formula; symmetry; functional; result
Pb3SnTe4; Pm-3m; r2SCAN+rVV10; "elongation of the Wulff shape 1; flatness of the crystal's equilibrium form 1; largest {hkl} Wulff area fraction 53 %; mean surface energy of the equilibrium morphology 0.38 J/m²; formation energy of a 5-nanometer particle -0.330 eV per atom; degree of sphericity of the equilibrium crystal habit 0.93"
BrF47N8O16P8; Cmm2; HSE06+D3; mean atomic volume 13.1 Å3/atom